Calculated properties

HfPo [Fm-3m], (001) surface, 11.9 Å film / r2SCAN+SOC / vacuum work function 3.44 eV
La8AsSe4S3 [No. 166], Y_La center (next to 3 S and 3 Se), site fraction 1/16 / r2SCAN meta-GGA / DOS within ~0.4 eV of EF 0.494 states/eV per atom
Fe3As (iron arsenide) [No. 221], (111) surface, slab thickness = 4.1 Å / HSEsol / calculated bandgap energy 0.00 eV
PrCo2Si2 [I4/mmm], neutral Co vacancy, 25-atom cell / MVS / net magnetic moment of the simulation cell (spin only) 11.28 μ_B / largest atomic spin magnetic moment 1.924 μ_B
HoRu2Si2 [I4/mmm], (100) surface, 4.1 Å film / DFT (PBEsol) / magnetization M 0.74 μ_B/atom
Hf2CoSi2 (hafnium cobalt silicide) [No. 12] / r2SCAN meta-GGA / DOS within ~0.2 eV of EF 0.604 states/eV per atom
intermetallic La2Rh3Zn [No. 194] / DFT (PBEsol) / cell volume per atom 18.3 Å³ per atom
Sc6Zn5Sn [Cmmm], (010) surface, 14.2 Å film / r2SCAN meta-GGA / DOS within ~0.2 eV of EF 0.969 states/eV per atom
KCdSbCl6 [P312], (11-20) surface, 3.4 Å film / HSE06 hybrid DFT / surface energy σ 0.17 J m-2
Hg6Cd2Se3STe4 [Pm] / r2SCAN meta-GGA / excess enthalpy over a mechanical mixture of R3m Hg3CdSe2Te2 and R3m Hg3CdS2Te2 -2.730 meV per atom
intermetallic Sc3Ru2Pt [No. 164], Al_Pt center, site fraction 1/6 / r2SCAN meta-GGA / cell parameter a 4.555 Å / c-axis length 11.14 Å / mean dopant–neighbour distance over the 14 closest atoms 2.988 Å / change in cell volume per atom 0.580 %
Mg4NiO5 (magnesium nickel oxide) [No. 12], Fe_Ni center, site fraction 1/5 / HSE06 hybrid DFT (remark: doubtful) / calculated largest spacing between adjacent energy levels near the Fermi level 3.308 eV
In7AlPAs7 [No. 25], neutral V_In center (site 5 of 7), supercell size: 32 atoms, reference: pure elements / DFT (PBEsol) / defect formation enthalpy ΔHf 3.91 eV
intermetallic Ta2MoCo9 [No. 164] / DFT (PBEsol) / cell volume per atom 11.4 Å³ per atom
L12 YbIn3 / DFT (PBEsol) / formation energy per atom -0.42 eV per atom
Li2AgI3 (lithium silver iodide) [No. 36] / DFT (PBEsol) (remark: doubtful) / hole effective mass mh* harmonically averaged over directions 0.924 m_e